formula, symmetry, theory, remark, formation energy [eV/atom]
C14H12N2O4, "P-1, no. 2", HSE06+D3(BJ), doubtful: it includes the strain energy of another functional's geometry, -0.27